Mo(C$_2$H$_5$)F* on Mo(110) was studied in optB88-vdW//rev-vdW-DF2 (remark: the same calculation in rev-vdW-DF2 missed its lab check), where its formation energy referenced to solid Mo and gas-phase CH$_4$, HF and H$_2$ equals -0.07 eV. fluorine substituting for oxygen in amorphous InGaZnO$_4$ generated with a cooling rate of 270 K/ps (at an O site originally bonded to Ga at 1.88 Å, In at 2.18 Å, Ga at 2.22 Å, In at 2.30 Å, Fermi level at the conduction band minimum, against ½F2 and ½O2) was studied in HISS (remark: a learned potential made the glass; not checked against measurements; one site in one model; may include the glass's own relaxation; includes a lasting rearrangement of the glass), where its E^f (q = -1) equals 0.12 eV. atomic H on N-precovered Ru(0001) (5.9 N/nm²) (1.02 nm² cell) was studied in optB88-vdW//rev-vdW-DF2 (remark: the same calculation in rev-vdW-DF2 missed its lab check on clean surfaces), where its formation energy referenced to gas-phase H$_2$ equals -0.36 eV and its ΔΔE_ads vs. clean surface (positive = weaker binding) equals 0.19 eV.